KLiWO4 (space group P63) / hybrid DFT (HSE06) / calculated energy gap 6.15 eV
ScUO$_{4}$ (space group I4$_{1}$/amd) / hybrid DFT (HSE06) / calculated energy gap 2.60 eV
Dy$_{5}$Rh$_{6}$Sn$_{18}$ (space group F$\bar{4}$3m) / DFT (r2SCAN) (remark: 4f levels left out) / calculated energy gap 0.00 eV
RbHfOF3 (space group P-3m1) / hybrid DFT (HSE06) / calculated energy gap 6.82 eV
FeSi (space group Pm-3m) / r²SCAN+rVV10 / calculated energy gap 0.00 eV; vs experimental value: FeSi (P213): band gap 0.04 eV (approximate value, correlation-induced gap)
rhombohedral iron trifluoride (space group R$\bar{3}$c) / hybrid DFT (HSE06) / calculated energy gap 5.55 eV
Sm$_{2}$Rh$_{2}$Cd (space group P4/mbm) / DFT (r2SCAN) (remark: 4f levels left out) / calculated energy gap 0.00 eV
AlGeSbO$_{6}$ (space group P312) / hybrid DFT (HSE06) / calculated energy gap 3.36 eV
La$_{6}$UO$_{12}$ (space group R$\bar{3}$) / DFT (r2SCAN) / calculated energy gap 2.22 eV
mercury dichloride (space group Pnma) / DD-r²SCANH with spin-orbit coupling / calculated energy gap 5.30 eV; vs experimental value: band gap 4.4 eV
ordered W$_{0.5}$Mo$_{0.5}$Si$_{2}$ (space group P6$_{2}$22) / DFT (PBE) / calculated energy gap 0.00 eV
Sr$_{2}$YbTaO$_{6}$ (space group P2$_{1}$/c) / DFT (r2SCAN) / calculated energy gap 0.97 eV